optB88-vdW run on Mo6SnPt (Pm-3, cubic) finished: elastic Debye temperature θD = 363.5 K
DFT (PBEsol) run on InAl2P2N (I-4m2, tetragonal) finished: E_form = -0.5 eV per atom
DFT (PBEsol) run on K2Li2MgZnTe4 (Cm, monoclinic) finished: hole eff. mass (directional harmonic avg.) = 0.496 m_e, isotropic shear modulus μ (Hill approximation) = 14.07 GPa, Hill-averaged Young's modulus = 35.42 GPa, maximum zone-centre vibrational frequency of the computational cell = 351.3 cm^-1, KLiZnTe2–KLiMgTe2 mixing energy (P3m1 endmembers as reference) = 2.444 meV per atom, Poisson's ratio νH in the Hill approximation = 0.258
DFT (PBEsol) run on SrLaNO (R3m, rhombohedral) (remark: doubtful: it relaxed to a cell whose proportions differ from the given one's by over 8%) finished: static dielectric constant ε0 = 43
AM05 run on BaAcGaO4 (I4mm) finished: electron effective mass m* = 0.52 m_e
mBJ run on Mn2CoAl (F-43m), +0.5% uniaxial strain along [001] finished: maximum site-projected spin moment = 3.319 μ_B
SCAN run on Sr2HfAlO6 (Fm-3m, cubic) finished: atomic volume = 12 Å3/atom
HSE06 hybrid DFT run on Ir2Zn3 (R-3m, rhombohedral) finished: atomic volume = 14 Å3/atom
DFT (PBEsol) run on TlPbTeCl (R3m, rhombohedral) finished: electron effective mass m* = 0.16 m_e
r2SCAN meta-GGA run on Nb4Ni (C2/m, monoclinic), on the lattice of Nb4Pd finished: lowest optical phonon frequency at Γ (imaginary shown as negative) = 96.89 cm^-1
PBEsol+DMFT run on half-Heusler TiPtGe (F-43m) finished: largest screened d-shell local moment in the paramagnetic phase = 0.017 μ_B, largest instantaneous d-shell magnetic moment = 1.574 μ_B
OFR2 run on LaTa2Ir2 (Fmmm) finished: atomic volume = 21 Å3/atom